Calculated properties

Task: estimate the r²SCAN+rVV10 result for BaSm2Se4 [Pnma].
Answer: hole mass (along a) 0.39 m_e, hole mass (along c) 1.4 m_e and hole mass (along b) 2.0 m_e

Task: estimate the r2SCAN result for Sm2Zn(SO4)2(TeO3)2 [P-1].
Answer: elastic constant (C11) 105 GPa, elastic constant (C12) 24.3 GPa, elastic constant (C13) 40.0 GPa, elastic constant (C22) 99.6 GPa, elastic constant (C23) 35.7 GPa and elastic constant (C33) 77.9 GPa

Q: What does r²SCAN+rVV10 give for Au2AlTe3 [Cc]?
A: The elastic constant (C11) is 82.7 GPa, the elastic constant (C12) is 49.3 GPa, the elastic constant (C13) is 46.6 GPa, the elastic constant (C22) is 86.9 GPa, the elastic constant (C23) is 46.7 GPa and the elastic constant (C33) is 85.4 GPa.

Q: What does r2SCAN give for Y2InSn [P21/m]?
A: The mean Bader basin volume (Y) is 18.7 Å³, the mean Bader basin volume (In) is 36.0 Å³ and the mean Bader basin volume (Sn) is 38.2 Å³.

Task: estimate the r2SCAN result for BaMg2AgSi [I4mm].
Answer: bulk modulus 46 GPa

Q: What does r2SCAN give for Sr2Au4Ga3Al [P-4m2]?
A: The resistivity times mean free path along worst axis is 31.6 ×10⁻¹⁶ Ω m².

Q: What does r2SCAN give for Ca2Au3Bi [Pmm2]?
A: The wavelength (dip in reflectance) is 570 nm and the reflectance (dip in reflectance) is 37 %.

Task: estimate the r2SCAN result for Ca4Ce3NpN8 [R-3m].
Answer: volume 15.6 Å³/atom

Q: What does r2SCAN give for Y2Pd8As [P4/mmm]?
A: The interband ε2 (0.5 eV) is 20, the interband ε2 (0.75 eV) is 25, the interband ε2 (1 eV) is 16, the interband ε2 (1.25 eV) is 23, the interband ε2 (1.5 eV) is 28 and the interband ε2 (2 eV) is 25.

Task: estimate the r²SCAN+U shifted to the HSE06 gap result for Ca2CrVO6 [P21/c].
Answer: refractive index at long wavelengths 2.55, electronic permittivity 6.50, refractive index at 589 nm 2.93, birefringence at long wavelengths 0.034, birefringence at 589 nm 0.061 and onset of direct absorption at 1 per μm 2.43 eV

Q: What does r²SCAN+rVV10 give for K3Ce2ScS6 [C2/m]?
A: The hole mass (along b) is 30 m_e and the hole mass (along a) is 31 m_e.

Q: What does r²SCAN+rVV10 give for K2AgUSe4 [P2/m]?
A: The states at Fermi level with spin-orbit coupling is 0.30 per eV per atom.

Q: What does r²SCAN+U give for CsAgFeF6 [Pnma]?
A: The nearest neighbours (Fe–F) is 1.92 Å, the nearest neighbours (Ag–F) is 2.05 Å and the nearest neighbours (Cs–F) is 3.08 Å.

Q: What does r2SCAN give for Ta4C3 [C2/m]?
A: The shear modulus is 159 GPa, the Young's modulus is 405 GPa, the Poisson ratio is 0.27, the density is 14.6 g/cm³, the hydrostatic bulk modulus is 292 GPa and the universal anisotropy index is 0.12.

Task: estimate the r2SCAN result for La6O8Se [R-3].
Answer: bulk over shear modulus 1.33, longitudinal sound speed 4.25 km/s, transverse sound speed 2.61 km/s, mean sound speed 2.88 km/s, Debye temperature 325 K and minimum lattice thermal conductivity 0.76 W/(m K)

Q: What does HSE06 give for C9H9N3O4 [P-1]?
A: The theoretical least direct gap is 5.10 eV and the theoretical band gap with spin-orbit coupling is 5.01 eV.

Q: What does r2SCAN give for LaIrCuGe2 [I-4m2]?
A: The interband ε2 (3 eV) is 10 and the interband ε2 (5 eV) is 9.1.

Task: estimate the r2SCAN result for Ni2Al2Si [P-3m1] (remark: metallic, and in good metals electrons carry most of the heat).
Answer: bulk over shear modulus 1.57, longitudinal sound speed 7.68 km/s, transverse sound speed 4.51 km/s, mean sound speed 4.99 km/s, Debye temperature 634 K and minimum lattice thermal conductivity 1.7 W/(m K)

Task: estimate the r²SCAN+U shifted to the HSE06 gap result for Ti2O2F3 [Cc].
Answer: refractive index at 589 nm (along b) 2.04, refractive index at 589 nm (at 38° from c) 2.17 and refractive index at 589 nm (at 51° from a) 2.91

Q: What does r²SCAN+U give for Rb7DyFe6O2(PO4)8 [P-1]?
A: The mean Bader charge (Rb) is 0.90 e, the mean Bader charge (Dy) is 2.33 e, the mean Bader charge (Fe) is 1.97 e, the mean Bader charge (P) is 3.88 e and the mean Bader charge (O) is -1.51 e.

Task: estimate the r2SCAN result for Sr2Pt3AuGa4 [P-4m2].
Answer: volume 20.2 Å³/atom

Task: estimate the r2SCAN result for LiAg2F4 [Fddd].
Answer: volume 13.3 Å³/atom

Q: What does r2SCAN give for Mg2Ir5SiB2 [P4/mbm]?
A: The mean Bader charge (Mg) is 1.66 e, the mean Bader charge (Ir) is -0.93 e, the mean Bader charge (Si) is 1.09 e and the mean Bader charge (B) is 0.11 e.

Q: What does r2SCAN give for Mg2Pt2Al [Immm]?
A: The plasma frequency is 6.67 eV, the rms Fermi velocity is 10.3 ×10⁵ m/s, the resistivity times mean free path is 11.8 ×10⁻¹⁶ Ω m², the lowest plasma frequency is 4.91 eV, the highest plasma frequency is 8.32 eV and the resistivity times mean free path along best axis is 7.61 ×10⁻¹⁶ Ω m².

Q: What does r2SCAN give for LiZrSbS4 [Imma]?
A: The theoretical least direct gap is 0.67 eV and the theoretical band gap with spin-orbit coupling is 0.59 eV.

Q: What does r²SCAN shifted to the HSE06 gap give for CuCdPtO4 [Imma]?
A: The onset of direct absorption at 1 per μm is 2.90 eV, the theoretical onset above band gap is 0.12 eV, the onset of direct absorption at 10 per μm is 3.07 eV, the direct absorption at 589 nm is 0.00 per μm and the efficiency of an ideal solar cell 0.5 μm thick by direct absorption is 5.6 %.

Task: estimate the r²SCAN+U+rVV10 shifted to the HSE06 gap result for NiMn2Cl6 [C2/m].
Answer: onset of direct absorption at 1 per μm 3.88 eV, theoretical onset above band gap 0.14 eV, onset of direct absorption at 10 per μm 5.16 eV, direct absorption at 589 nm 0.00 per μm and efficiency of an ideal solar cell 0.5 μm thick by direct absorption 0.1 %

Q: What does r²SCAN+U give for Sr3Ti2MoO9 [C2/m]?
A: The shear modulus is 100 GPa, the Young's modulus is 254 GPa, the Poisson ratio is 0.27, the density is 5.39 g/cm³, the hydrostatic bulk modulus is 184 GPa and the universal anisotropy index is 0.23.

Q: What does r²SCAN+rVV10 give for NbSe2 [P63/mmc]?
A: The mean Bader basin volume (Nb) is 13.7 Å³ and the mean Bader basin volume (Se) is 26.2 Å³.

Task: estimate the HSE06 result for C10H10N4O3 [C2].
Answer: theoretical band gap 3.43 eV

Task: estimate the r²SCAN+U result for Ba2NiPaO6 [Fm-3m].
Answer: electrons per atom (filled shells, Ba 5p) 5.9, band centre from the Fermi level (filled shells, Ba 5p) -11.42 eV, electrons per atom (filled shells, Ni 3d) 8.1, band centre from the Fermi level (filled shells, Ni 3d) -3.23 eV, electrons per atom (filled shells, Pa 6d) 1.8 and band centre from the Fermi level (filled shells, Pa 6d) -3.57 eV

Q: What does r2SCAN give for HgCd2 [I4/mmm]?
A: The mean Bader charge (Hg) is -0.43 e and the mean Bader charge (Cd) is 0.21 e.